Q: What does HSE03 give for hexagonal ScRhAs(10$\bar{1}$0) surface (P$\bar{6}$2m) (t$_{film}$ = 11.4 Å) (remark: doubtful: it includes the strain energy of another functional's geometry)?
A: The surface energy is 1.65 J/m2.

Task: estimate the PBEsol result for hexagonal MnPt$_3$(0001) surface (P6$_3$/mmc) (t$_{film}$ = 9.0 Å).
Answer: electron work function 5.37 eV